crystal	symmetry	method	remark	total magnetic moment per atom [Bohr magnetons per atom]
BaTe2F10	C2/c	HSE06+D3	-	0.0
tetragonal ZrGe2N4	P4_122, no. 91	r²SCAN	-	0.0
tetragonal MgGe2Se5	I-42d, no. 122	r2SCAN+rVV10	-	0.0
rhombohedral Sc2ZrSnO6	R3, no. 146	r²SCAN	-	0.0
Co2Rh	P-3m1	r2SCAN+rVV10	-	1.5
monoclinic V2OS3	C2/m, no. 12	r2SCAN+rVV10	the magnetic order is undecided	0.3
monoclinic VOSe	P2_1/m, no. 11	r2SCAN+rVV10	the magnetic order is undecided	0.0
Nb2FeCo	P2/c	r²SCAN	the magnetic order is undecided	1.2